Calculated properties

We ran DFT-r2SCAN on a neutral Ir vacancy (V_Ir) (5-fold site) in LaIr2GeP (P4/nmm, #129) (30-atom simulation cell) and found that its average nearest-neighbor outward relaxation at the defect site is -0.012 Å and its largest displacement of a host atom is 0.151 Å.

When Pd2Au2AgCu2 (C2/m, #12) is calculated with PET-OMat-S (machine-learned potential), the heat of formation is -0.1 eV atom⁻¹.

We ran DFT-HSE06 on the (001) surface of SrRh2As2 (P21/c) (4.2 Å film) (remark: doubtful: it includes the strain energy of another functional's geometry) and found that its γ_surf is 1.0 J m⁻².

We ran r2SCAN+D3(BJ)-ATM on Cs2VF4(001) surface (I4/mmm, #139) (14.6 Å thick) (remark: not the ground state) and found that its net magnetization is 0.4 μ_B/atom.

We ran DFT-PBEsol on a film with its surfaces parallel to the (11-20) planes of MgZn2P2 (thickness ≈ 8 Å, indices referred to the ordered cell, Cd substituted for the outermost Zn) and found that its mean nearest-neighbour (NN) spacing is 2.490 Å, its vertical height h between the lowest and highest atoms is 6.291 Å and its substituent–host nearest-neighbor distance in the film is 2.572 Å.

When a neutral Se vacancy (V_Se) in MgAg2TiSe4 (I-4, #82) (supercell size: 32 atoms, reference: pure elements) is calculated with DFT (LDA) (remark: doubtful: it includes the strain energy of another functional's geometry), the formation energy is 3.3 eV.

We ran DFT-PBEsol on an Au-for-Mg substitution (Au_Mg) in MgZr4Cu (P4/mmm, #123) (site fraction 1/4) and found that its substitutional energy is -1.1 eV.

We ran DFT-HSE06 on Ti3NbC2N2(11-20) surface (R3m, #160) (6.1 Å thick) and found that its calculated energy gap is 0.0 eV.

We ran DFT-HSE06 on MgZn2S2Te (Imm2, #44) and found that its heat of formation is -1.0 eV atom⁻¹.

When In4Au8Bi3Sb (Fmm2) is calculated with BEEF-vdW, the atomic volume is 26 Å3/atom.

We ran DFT-r2SCAN on Pd substituting for Al (site 1 of 2) in D022 NbAl3 (I4/mmm) (1 in 27) and found that its lattice parameter a is 3.842 Å, its unit cell dimension c is 8.578 Å, its doped-site bond distance d_avg, averaged over the 12 nearest neighbours is 2.817 Å and its relative change in volume per atom is 0.393 %.

We ran DFT-r2SCAN on Pb7S3Se4 (C2/m, #12) and found that its calculated energy gap is 0.7 eV.

We ran DFT-HSE06 on Cs2PdAuO4(010) surface (Amm2, #38) (7.8 Å thick) (remark: doubtful: it includes the strain energy of another functional's geometry) and found that its γ_surf is 0.2 J m⁻².

We ran HSEsol on an Al-for-Ga substitution (Al_Ga) in Ba2Pt5Ga4 (Fmmm, #69) (site fraction 1/12) and found that its near-Fermi-level density of states (DOS, window half-width ≈ 0.4 eV) is 0.297 states/eV per atom.

We ran DFT-r2SCAN on Zn3CdHg2S6 (P1, #1) and found that its directionally averaged hole effective mass (harmonic mean) is 0.358 m0, its G_VRH is 23.73 GPa, its isotropic Young's modulus in the Voigt–Reuss–Hill (VRH) scheme is 63.75 GPa, its energy of mixing ΔE_mix (reference states: Cd2HgS3 and Zn2HgS3, both in space group Cmc21) is 4.775 meV atom⁻¹, its Poisson's ratio (Voigt–Reuss–Hill average) is 0.343 and its polycrystalline longitudinal sound velocity is 4.228 km/s.

We ran DFT-HSE06 on V4HfTiO10 (Amm2, #38) and found that its lattice parameter a is 10.06 Å, its unit-cell parameter b is 3.758 Å and its unit cell dimension c is 9.983 Å.

When a sheet of Tl2ZrBr6 (R-3) (3 layers) is calculated with DFT (LDA), the ionization energy is 6.8 eV.

When neutral S on the Te site (S_Te) (site 1 of 6) in Mg2Zn5STe6 (R3m, #160) (supercell size: 42 atoms, reference: pure elements) is calculated with DFT-HSE06 (remark: doubtful: the cells may differ in a second way, such as a distortion that only some of them made, so their differences needn't come from the stated change), the formation energy is -1.1 eV.

We ran DFT-PBEsol on SrCa2Ga2(101) surface (P4/mbm, #127) (7.7 Å thick) and found that its work function is 2.9 eV.

When Au2Cu(001) surface (I4/mmm, #139) (5.5 Å thick) is calculated with DFT-HSE06, the calculated energy gap is 0.0 eV.

When a P-for-As substitution (P_As) (next to 2 Si) in Ba3Si2As4 (C2/c, #15) (site fraction 1/16) is calculated with DFT-HSE06, the substitutional energy is 0.0 eV.

When a C-for-B substitution (C_B) (9-fold site) in Ba2Pd5B4 (C2/m, #12) (site fraction 1/12) is calculated with DFT-r2SCAN, the lattice parameter a is 10.33 Å, the unit-cell parameter b is 5.670 Å, the unit cell dimension c is 7.606 Å, the doped-site bond distance d_avg, averaged over the 2 nearest neighbours is 1.516 Å and the relative change in volume per atom is 0.293 %.

We ran DFT-PBEsol on Cl substituting for S in Pd2AgS3 (P-3m1) (1 in 18) and found that its calculated E_gap (HOMO-LUMO) is 0.000 eV.

When a neutral Mg-on-Y antisite in Mg3Y3Au2Cu (P31m) (27-atom cell) is calculated with HSEsol, the near-Fermi-level density of states (DOS, window half-width ≈ 0.4 eV) is 0.620 states/eV per atom.

When the (100) surface of MnFeSn4 (I422) (6.5 Å film) is calculated with DFT-HSE06, the calculated energy gap is 0.0 eV.

When an Ir-for-Ta substitution (Ir_Ta) in Li7TaO6 (R3, #146) (site fraction 1/4) is calculated with DFT-r2SCAN, the calculated widest band gap in the vicinity of the Fermi level is 2.660 eV.

We ran rVV10 on a Mg-for-Ga substitution (Mg_Ga) (next to 1 In and 3 Se) in InGaSe2 (P-6m2, #187) (site fraction 1/12) (remark: doubtful: the moment doesn't fit the electron count, so bands are partly filled on this k-mesh) and found that its calculated E_gap (HOMO-LUMO) is 0.000 eV.

When chalcopyrite copper gallium diselenide is calculated with PET-MAD-S 1.6+D3(BJ) (machine-learned potential), the incompressibility is 67 GPa. Experiment gives it a bulk modulus of 71 GPa (chalcopyrite).

We ran mBEEF on an I-for-Se substitution (I_Se) (site 1 of 2) in scandium monoselenide (ScSe) (P6_3/mmc, #194) (site fraction 1/16) and found that its near-Fermi-level density of states (DOS, window half-width ≈ 0.4 eV) is 0.552 states/eV per atom.

We ran DFT-r2SCAN on RhPd4Zn5(101) surface (P4/mmm, #123) (8.9 Å thick) and found that its mean nearest-neighbour (NN) spacing is 2.544 Å, its slab thickness between the outermost nuclei is 8.120 Å and its shortest nearest-neighbor distance is 2.475 Å.

When SrAgCu2Sb2 (P-3m1, #164) is calculated with DFT-HSE06, the calculated energy gap is 0.0 eV.

When a Fe-for-Mn substitution (Fe_Mn) in manganese(II) sulfide (MnS) (I-4m2, #119) (site fraction 1/16) is calculated with HSE12 (remark: doubtful), the calculated widest band gap in the vicinity of the Fermi level is 3.883 eV.